First-principles data

With DFT (r2SCAN), we obtain for CaHf2Ti2N5 (C2/m) a net magnetization of 0.00 μB per atom.
With DFT (r2SCAN), we obtain for Ca2O6Rb3Sb (#12) an average volume per atom of 16.2 A^3/atom.
With r2SCAN+rVV10, we obtain for Be3Te4Zn(10-10) surface (#186) a VBM depth below vacuum of 5.39 eV.
Calculations on CuK2NbOTe3 (#14) with DFT (r2SCAN) yield a calculated density of 4.20 g/cm^3, a ΔE vs. competing phases of 33 meV/atom and an atomisation energy per atom of 3.86 eV atom⁻¹.
With r2SCAN+D4, we obtain for AlRhTe4 (#10) a calculated density of 7.01 g/cm^3, a ΔE vs. competing phases of 78 meV/atom and a density of states at the Fermi level of 0.42 per eV per atom.
With hybrid DFT (HSE06), we obtain for InIrSn (#216) a calculated E_gap of 0.00 eV.
Calculations on Li2WO4·H2O (#4) with DFT (r2SCAN) yield an average volume per atom of 12.3 A^3/atom.
With hybrid DFT (HSE06), we obtain for C2LaRh (#76) a formation enthalpy of -0.47 eV atom⁻¹.